DFT results

the orthorhombic InCa$_{2}$(210) surface [Pnma] was studied in r2SCAN+rVV10, where its work function equals 3.15 eV.
the cubic Rh$_{2}$CuTe$_{4}$(310) surface [Fd$\bar{3}$m] was studied in DFT (r2SCAN), where its work function equals 4.64 eV.
Within r2SCAN+rVV10, the rhombohedral Ni$_{2}$Te$_{4}$Br(0001) surface [R$\bar{3}$m] (NSP calculation) is found to have a work function of 4.60 eV.
the hcp copper(10$\bar{1}$0) surface [P6$_{3}$/mmc] was studied in r2SCAN+rVV10, where its work function equals 4.81 eV. Experiment gives Cu (Fm-3m) a work function of 4.7 eV (approximate value, photoelectric).
the tetragonal Pt$_{7}$ScCa$_{2}$As$_{3}$(116) surface [I$\bar{4}$m2] was studied in DFT (r2SCAN), where its work function equals 4.51 eV.
Within r2SCAN+rVV10, the (110) surface of Nb3As [P42/n] is found to have a work function of 3.50 eV.
the tetragonal Cu$_{2}$PS$_{4}$(101) surface [I$\bar{4}$2m] was studied in DFT (r2SCAN), where its work function equals 5.83 eV.
The (510) surface of NbW4 [C2/m] was studied in DFT (r2SCAN), where its work function equals 4.69 eV.
the orthorhombic Ir$_{2}$W(131) surface [Cmcm] was studied in DFT (r2SCAN), where its work function equals 5.11 eV.
Within r2SCAN+rVV10, the triclinic Al$_{2}$Zn$_{3}$Ag$_{4}$(001) surface [P$\bar{1}$] is found to have a work function of 4.58 eV.
Within DFT (r2SCAN), the tetragonal Cr$_{5}$Si$_{3}$(112) surface [I4/mcm] (NSP calculation) is found to have a work function of 4.38 eV.
Within DFT (r2SCAN), the (310) surface of OsAl [Pm-3m] is found to have a work function of 4.36 eV.
Within DFT (r2SCAN), the orthorhombic AlVB(010) surface [Cmcm] is found to have a work function of 3.18 eV.
the rhombohedral Pd$_{4}$Th$_{3}$(41$\bar{5}$0) surface [R$\bar{3}$] was studied in r2SCAN+rVV10, where its work function equals 3.31 eV.
Within DFT (r2SCAN), the B19 PdTi(110) surface is found to have a work function of 3.98 eV.
Within DFT (r2SCAN), the tetragonal Ir$_{5}$Y$_{6}$(001) surface [I4/mmm] is found to have a work function of 3.75 eV.
the hexagonal Cu$_{2}$Ni$_{3}$La(21$\bar{3}$0) surface [P6/mmm] (NSP calculation) was studied in DFT (r2SCAN), where its work function equals 3.51 eV.
the rhombohedral Pt$_{3}$Te$_{8}$(10$\bar{1}$1) surface [R$\bar{3}$] was studied in r2SCAN+rVV10, where its work function equals 4.71 eV.
Within r2SCAN+rVV10, the (001) surface of La3CuSi2 [Pnma] is found to have a work function of 3.21 eV.
Within DFT (PBEsol), the triclinic Mo$_{2}$Nb$_{3}$Ti$_{4}$(010) surface [P$\bar{1}$] is found to have a work function of 4.56 eV.
Within DFT (r2SCAN), the (211) surface of MnGa4 [Im-3m] is found to have a work function of 4.36 eV.
Within DFT (r2SCAN), the C54 titanium disilicide(131) surface [Fddd] is found to have a work function of 4.14 eV. In experiments on TiSi2 (Fddd), the work function is 3.95 eV.
the rhombohedral Rh$_{3}$Ca$_{2}$Si(0001) surface [R$\bar{3}$m] was studied in DFT (r2SCAN), where its work function equals 2.56 eV.
Within DFT (r2SCAN), the hexagonal Ce$_{5}$Ge$_{3}$C(10$\bar{1}$0) surface [P6$_{3}$/mcm] is found to have a work function of 4.00 eV.